Simulation summary

Formula	Symmetry	Method	Bulk modulus [GPa]
Sc<sub>3</sub>Zr<sub>3</sub>VBi<sub>2</sub>	P-62m, No. 189	PET-OMat-S (machine-learned potential)	76
PInO<sub>3</sub>	Pnma, No. 62	r²SCAN	115
CePt2Zn3	P6/mmm	MACE-MPA-0 (machine-learned potential)	110
B<sub>2</sub>AsSb	R3m, No. 160	PBEsol	119
SrCd<sub>3</sub>Al<sub>2</sub>	P6/mmm, No. 191	SevenNet-0 (machine-learned potential)	48
Ge<sub>2</sub>SnS<sub>3</sub>	P-3m1, No. 164	BEEF-vdW	55
SmPt2Zn2	No. 123	r²SCAN	111
C<sub>6</sub>H<sub>11</sub>NO<sub>5</sub>	P1, No. 1	r2SCAN+D3(BJ)	23